First-principles data

* YScN2 (space group R-3m, no. 166): r2SCAN meta-GGA total magnetic moment per atom 0.00 μB per atom
* La3Th2Si3C (space group P63/mcm), (10-11) surface: r2SCAN meta-GGA work function φ 2.54 eV
* Hg2CdZnSe4 (space group I-4, no. 82): r2SCAN+rVV10 ρ 6.88 g/cm^3, energy above the convex hull of competing phases 19 meV atom⁻¹, cohesive energy 2.41 eV per atom
* Mg2BeS3 (space group Cmc21, no. 36): HSE06 hybrid DFT total magnetic moment per atom 0.00 μB per atom
* Hf3Pb2C2(0001) (space group R-3m, no. 166): r2SCAN meta-GGA surface energy σ 0.11 J/m²
* Sc3RhO6 (space group R-3), (0001) surface: r2SCAN meta-GGA surface energy σ 1.57 J/m²
* NiSiO3 (space group P21/c, no. 14): r2SCAN meta-GGA calculated band-gap energy 2.53 eV
* Hf15Re9Ir8 (space group F-43m, no. 216): r2SCAN meta-GGA formation enthalpy -0.72 eV per atom
* CaGe (space group Cmcm, no. 63): r2SCAN meta-GGA total magnetic moment per atom 0.00 μB per atom
* Sc3ReC4(001) (space group Immm, no. 71): r2SCAN meta-GGA surface energy σ 1.88 J/m²
* VBO4 (space group I-4): r2SCAN meta-GGA volume 14.0 Å³/atom
* orthorhombic CaVO3 (space group Pnma): r2SCAN meta-GGA formation enthalpy -3.02 eV per atom
* Heusler Co2FeGe(110) (space group Fm-3m, no. 225): r2SCAN meta-GGA work function φ 4.74 eV
* Ba4GeO(201) (space group Cmcm, no. 63): r2SCAN meta-GGA work function φ 2.33 eV
* Sr2LaTaO6(010) (space group Pc, no. 7): HSE06, as a correction to r2SCAN electron affinity (EA) from the HSE06 hybrid functional 0.70 eV, HSE06 ionization potential 6.46 eV
* CeOs2B2(111) (space group Fddd, no. 70): RPBE (remark: on (111), nearest to B and Ce) RPBE energy barrier for dissociative chemisorption of N2(g) 0.55 eV